## Zr3HfCN3 in Pmmm, #47, point defect V_{Hf}^{×}, vs. pure elements, 32 atoms/cell
PET-MAD-S 1.6 (machine-learned potential) results
ΔE_f: 3.1 eV

## SnSi2Ge3 in I-4m2, #119, (100) slab, hydrogen-terminated film, 6.1 Å thick
DFT (PBE) results
theoretical VBM–CBM gap: 1.0 eV

## Zn4Mg2S3Te3 in Cm, #8, point defect In_{Zn} (next to 1 S and 3 Te), on 1 of 12 sublattice sites
r2SCAN meta-GGA results
energy of substitution: 1.7 eV

## Sb3GaSe4Te2 in Cm, sheet, 1 layer
r2SCAN+D3(BJ) results
mean nearest-neighbor separation: 2.731 Å
vertical distance between the top and bottom atoms: 6.758 Å
unit-cell edge length a: 4.014 Å
unit cell dimension b: 7.159 Å

## ordered Cd0.5Hg0.5S0.5Te0.5 in R3m, #160, point defect I_{S}, on 1 of 7 sublattice sites
PET-MAD-S 1.6 (machine-learned potential) results
energy of substitution: -0.3 eV

## PtBaSi3 in I4mm, #107, point defect Ca_{Ba}, on 1 of 5 sublattice sites
DFT (PBEsol) results
electronic density of states near the Fermi level (within about 0.4 eV): 0.314 states/eV per atom

## AlGaO3 in R3c, #161, (11-20) slab, film thickness 7.3 Å
MACE-MPA-0 (machine-learned potential) results
surface energy per unit area: 1.5 J m-2

## ZrHf5N6 in C2/m, #12
r2SCAN meta-GGA results
cell volume per atom: 12 Å^3/atom

## GeSSe in P3m1, #156, point defect V_{S}^{×} (site 2 of 2), vs. pure elements, 24 atoms/cell
DFT-LDA results
remark: doubtful: it includes the strain energy of another functional's geometry
ΔE_f: 1.0 eV

## Sn3SiGe2C6 in Cm, #8
DFT (PBE) results
minimum interatomic distance: 1.879 Å

## β-Co, (110) slab, film thickness 8.6 Å
DFT (PBEsol) results
magnetic moment: 1.7 μB/atom

## cubic CsO4Cl, (001) slab, film thickness 8.1 Å
PBE0@PBE results
theoretical direct band gap: 8.098 eV

## Si2CGe in R3m, #160
SCAN results
electronic density of states near the Fermi level (within about 0.4 eV): 0.180 states/eV per atom

## MnBiO3 in R3c, #161
r2SCAN meta-GGA results
magnetic moment: 0.8 μB/atom
expt.: MnBiO3 (phase not stated): saturation moment per atom = 0.72 μB (bulk, low temperature, per perovskite unit cell)

## B31 NiSi, (001) slab, film thickness 13.8 Å
DFT (PBEsol) results
mean nearest-neighbor separation: 2.259 Å
film thickness (nucleus to nucleus): 12.30 Å
minimum interatomic distance: 2.223 Å

## In2GeSiO7 in Cm, #8, point defect N_{O} (site 3 of 5), on 1 of 21 sublattice sites
HSE06@PBE results
theoretical E_gap (HOMO-LUMO): 2.438 eV
net magnetic moment of the simulation cell (spin only): 1 Bohr magnetons
largest on-site spin moment: 0.278 Bohr magnetons